1. gallium nitride, Be incorporated on the Ga sublattice neighboring Mn incorporated on the Ga sublattice, charge -1, spin 2, about Cs symmetry, nucleus: Ga with 4 N at 1.95 to 1.96 Å, 3.18 Å from the atom with the most spin: DD-PBE0 on HSE06 geometries e²qQ/h for ⁶⁹Ga 2.98 MHz, net spin within the atom's Voronoi cell 0.002 electrons
2. beta-gallium(III) oxide, Ca incorporated on the Ga sublattice neighboring Cl incorporated on the O sublattice, charge +1, spin 1/2, on the O site with 3 Ga at a mean 1.91 Å and the Ga site with 6 O at a mean 2.00 Å, about C1 symmetry, nucleus: Ga with 4 O at 1.83 to 1.87 Å, 4.32 Å from the atom with the most spin: r2SCAN on HSE06 geometries e²qQ/h for ⁶⁹Ga 15.3 MHz, net spin within the atom's Voronoi cell 0.001 electrons
3. InGaZnO4 in P2/m, W on In's site next to Zn on Ga's site, Ga and Zn ordered in rows, charge +1, spin 1/2, on the In site with 6 O at a mean 2.19 Å, about C1 symmetry, nucleus: Ga with 5 O at 1.86 to 2.12 Å, 3.64 Å from the atom with the most spin: hybrid DFT (HSE06) e²qQ/h for ⁶⁹Ga 18.7 MHz, EFG asymmetry parameter η 0.14, net spin within the atom's Voronoi cell 0.003 electrons, integrated s spin density inside the atomic PAW sphere 0.002 electrons, site-projected net spin of p character (PAW sphere) 0.002 electrons
4. α-Al2O3 in R-3c, C on O's site next to Ga on Al's site, charge +1, spin 1/2, about C1 symmetry, nucleus: Ga with 5 O at 1.89 to 2.11 Å and 1 C at 2.01 Å, part of the defect, 2.01 Å from the atom with the most spin: r2SCAN on HSE06 geometries (remark: this charge is never the stable one) e²qQ/h for ⁶⁹Ga -27.5 MHz, net spin within the atom's Voronoi cell 0.026 electrons
5. c-indium(III) oxide, Ga incorporated on the In sublattice neighboring Ga incorporated on the In sublattice, charge +1, spin 1/2, on the In site with 6 O at a mean 2.18 Å and the In site with 6 O at a mean 2.19 Å, about C1 symmetry, nucleus: Ga with 5 O at 1.90 to 2.06 Å, part of the defect, 2.75 Å from the atom with the most spin: hybrid DFT (HSE06) (remark: the sign means little, as η is near 1) e²qQ/h for ⁶⁹Ga 13.6 MHz, EFG asymmetry parameter η 0.91